- ZrWMo$_{2}$S$_{8}$ (Pmm2, #25): PBE+D3(BJ) (remark: doubtful: the average over energy may be far from the value at the Fermi level itself, and can even change the other way) DOS within ~0.4 eV of E$_{F}$ 0.300 states/eV per atom